{"formula": "gaseous InMe2(OSiMe3)", "case": "name: dimethyl(trimethylsiloxo)indium", "xc": "ωB97M-V//ωB97X-D3(BJ)", "E(cation, optimized) − E(cation, neutral geometry) [eV]": -0.69}
{"formula": "gaseous TiMe4", "case": "name: tetramethyltitanium", "xc": "ωB97M-V//ωB97X-D3(BJ)", "ΔE_relax (cation, neutral geometry → rearranged cation geometry) [eV]": -2.70, "ΔE for anion relaxation from the neutral equilibrium structure [eV]": -0.48}
{"formula": "gaseous BFBr2", "case": "name: dibromofluoroborane", "xc": "ωB97M-V//ωB97X-D3(BJ)", "E(cation, optimized) − E(cation, neutral geometry) [eV]": -0.35}
{"formula": "gaseous RuClBr3", "case": "name: tribromochlororuthenium", "xc": "ωB97M-V//ωB97X-D3(BJ)", "E(cation, optimized) − E(cation, neutral geometry) [eV]": -0.05}
{"formula": "gaseous SnMe2(NMe2)", "case": "name: (dimethylamido)dimethyltin", "xc": "ωB97M-V//ωB97X-D3(BJ)", "E(cation, optimized) − E(cation, neutral geometry) [eV]": -0.89, "ΔE for anion relaxation from the neutral equilibrium structure [eV]": -0.56}
{"formula": "gaseous NiCp2", "case": "name: bis(cyclopentadienyl)nickel", "xc": "ωB97M-V//ωB97X-D3(BJ)", "remark": "a structure keeps a stray imaginary mode", "E(cation, optimized) − E(cation, neutral geometry) [eV]": -0.35}
{"formula": "gaseous AlH2(OtBu)", "case": "name: (tert-butoxo)dihydridoaluminium", "xc": "ωB97M-V//ωB97X-D3(BJ)", "E(cation, optimized) − E(cation, neutral geometry) [eV]": -0.65}
{"formula": "gaseous Ga(NH3)", "case": "name: amminegallium", "xc": "ωB97M-V//ωB97X-D3(BJ)", "E(cation, optimized) − E(cation, neutral geometry) [eV]": -0.04}
{"formula": "gaseous ICl3", "case": "name: iodine trichloride", "xc": "ωB97M-V//ωB97X-D3(BJ)", "ΔE_relax (cation, neutral geometry → rearranged cation geometry) [eV]": -0.75, "ΔE for anion relaxation from the neutral equilibrium structure [eV]": -1.22}
{"formula": "gaseous W(C6H6)(CO)2", "case": "name: (benzene)dicarbonyltungsten", "xc": "ωB97M-V//ωB97X-D3(BJ)", "E(cation, optimized) − E(cation, neutral geometry) [eV]": -0.24, "ΔE for anion relaxation from the neutral equilibrium structure [eV]": -0.21}
{"formula": "gaseous TaCl5(PMe3)", "case": "name: pentachloro(trimethylphosphine)tantalum", "xc": "ωB97M-V//ωB97X-D3(BJ)", "E(cation, optimized) − E(cation, neutral geometry) [eV]": -0.79, "ΔE for anion relaxation from the neutral equilibrium structure [eV]": -0.36}
{"formula": "gaseous Ru(dmae)", "case": "name: (2-dimethylaminoethoxo)ruthenium", "xc": "ωB97M-V//ωB97X-D3(BJ)", "remark": "a ground state's spin is unsure", "E(cation, optimized) − E(cation, neutral geometry) [eV]": -0.09}
{"formula": "gaseous BEt", "case": "name: ethylboron", "xc": "ωB97M-V//ωB97X-D3(BJ)", "ΔE_relax (cation, neutral geometry → rearranged cation geometry) [eV]": -0.09}
{"formula": "gaseous S(OH)(OiPr)", "case": "name: hydroxo(isopropoxo)sulfur", "xc": "ωB97M-V//ωB97X-D3(BJ)", "E(cation, optimized) − E(cation, neutral geometry) [eV]": -0.64}
{"formula": "gaseous SnFCl3", "case": "name: trichlorofluorotin", "xc": "ωB97M-V//ωB97X-D3(BJ)", "E(cation, optimized) − E(cation, neutral geometry) [eV]": -0.86, "ΔE for anion relaxation from the neutral equilibrium structure [eV]": -1.22}
{"formula": "gaseous Cr(acac)2", "case": "name: bis(acetylacetonato)chromium", "xc": "ωB97M-V//ωB97X-D3(BJ)", "E(cation, optimized) − E(cation, neutral geometry) [eV]": -0.91}
{"formula": "gaseous Ru(OMe)3", "case": "name: trimethoxoruthenium", "xc": "ωB97M-V//ωB97X-D3(BJ)", "E(cation, optimized) − E(cation, neutral geometry) [eV]": -0.35}
{"formula": "gaseous InI", "case": "name: indium monoiodide", "xc": "ωB97M-V//ωB97X-D3(BJ)", "remark": "the ion may have a lower form", "E(cation, optimized) − E(cation, neutral geometry) [eV]": 0.02}
{"formula": "gaseous AlMe(vinyl)", "case": "name: methyl(vinyl)aluminium", "xc": "ωB97M-V//ωB97X-D3(BJ)", "E(cation, optimized) − E(cation, neutral geometry) [eV]": -0.89, "ΔE for anion relaxation from the neutral equilibrium structure [eV]": -0.35}
{"formula": "gaseous CF3COF", "case": "name: trifluoroacetyl fluoride", "xc": "ωB97M-V//ωB97X-D3(BJ)", "E(cation, optimized) − E(cation, neutral geometry) [eV]": -0.65}
{"formula": "gaseous RuF5", "case": "name: ruthenium pentafluoride", "xc": "ωB97M-V//ωB97X-D3(BJ)", "E(cation, optimized) − E(cation, neutral geometry) [eV]": -0.85}
{"formula": "gaseous PHBr2", "case": "name: dibromophosphine", "xc": "ωB97M-V//ωB97X-D3(BJ)", "E(cation, optimized) − E(cation, neutral geometry) [eV]": -0.47, "ΔE for anion relaxation from the neutral equilibrium structure [eV]": -1.49}
{"formula": "gaseous BCl(NMe2)2", "case": "name: chlorobis(dimethylamino)borane", "xc": "ωB97M-V//ωB97X-D3(BJ)", "E(cation, optimized) − E(cation, neutral geometry) [eV]": -0.18}
{"formula": "gaseous PdOBr", "case": "name: bromooxopalladium", "xc": "ωB97M-V//ωB97X-D3(BJ)", "remark": "a ground state's spin is unsure; spin-contaminated", "E(cation, optimized) − E(cation, neutral geometry) [eV]": -0.06}